Calculated properties

Compound & System & Theory & Remark & Result \\
\hline
non-crystalline Si3N4 with 4.3 surface NH2 and 4.3 surface NH per square nanometer & reaction N-H* + Ru(tmm)(CO)3 → N-Ru(CO)3(tmm·H)* (Ru(tmm)(CO)3 = tricarbonyl(trimethylenemethane)ruthenium) at a full inhibitor layer of 2,2,6,6-tetramethyl-3,5-heptanedione (enol) (bound by Hthd + NH2* → C11H19O2* + NH3; 1.7 per nm²), in-plane cell area 1.16 nm² & ωB97M-V//r2SCAN+rVV10 & not checked against measurements; from a constrained structure, not a true saddle; its edge-sharing tetrahedra may be unusually reactive; one patch of a glass that a learned potential made; the slab has a lower form & transition-state energy (relative to the separated reactants) 3.73 eV; activation barrier (from the adsorbed state) 4.32 eV; shift of the transition-state energy by the inhibitor (inhibited less uninhibited surface, each at its best site) 3.18 eV \\
amorphous SiO2 with 4.1 OH per nm² & reaction O-H* + RuCp2 → O-Ru(C5H5)* + CpH (RuCp2 = bis(cyclopentadienyl)ruthenium) at a full inhibitor layer of (dimethylamino)trimethylsilane (bound by SiMe3(NMe2) + H* → SiC3H9* + C2H7N; 2.8 per nm²), 1.45 nm² cell & r2SCAN+rVV10 & not checked against measurements; one patch of a glass that a learned potential made; the slab has a lower form & transition-state energy (relative to the separated reactants) 3.33 eV; activation barrier (from the adsorbed state) 3.86 eV; shift of the transition-state energy by the inhibitor (inhibited less uninhibited surface, each at its best site) 2.74 eV; reaction energy (from the separated reactants to the adsorbed products) 2.46 eV; reaction energy (from the separated reactants to the separated products) 2.20 eV \\
bare W(110) slab & reaction [C2H3O2]* + Hf(MeCp)2Me(OMe) → Me* + [C2H3O2]Hf(MeCp)2(OMe)* (Hf(MeCp)2Me(OMe) = methoxo(methyl)bis(methylcyclopentadienyl)hafnium) at a full inhibitor layer of acetic acid (bound by AcOH → C2H3O2* + ½ H2; 7.4 per nm²), less one molecule per cell,, in-plane cell area 1.48 nm² & r2SCAN+rVV10 & not checked against measurements; from a constrained structure, not a true saddle & transition-state energy (relative to the separated reactants) 3.96 eV; activation barrier (from the adsorbed state) 4.50 eV \\
Al2O3 (amorphous, 7.2 surface F per nm²) & reaction MoO2Cl2 → MoO2Cl* + Cl* at a full inhibitor layer of aniline (bound by aniline → aniline*; 0.9 per nm²), in-plane cell area 1.11 nm² & r2SCAN+rVV10 & not checked against measurements; from a constrained structure, not a true saddle; one patch of a glass that a learned potential made; the constraint may raise the top; the slab has a lower form & transition-state energy (relative to the separated reactants) -0.43 eV; activation barrier (from the adsorbed state) 0.59 eV \\
bare Ru(0001) slab & reaction [C3H7O]* + Hf(NMe2)4 → NMe2* + [C3H7O]Hf(NMe2)3 (Hf(NMe2)4 = tetrakis(dimethylamido)hafnium) at a full inhibitor layer of isopropanol (bound by iPrOH → C3H7O* + ½ H2; 3.8 per nm²), in-plane cell area 1.57 nm² & rev-vdW-DF2//r2SCAN+rVV10 & not checked against measurements; the top may be a constrained point on the way into the layer & transition-state energy (relative to the separated reactants) 1.02 eV \\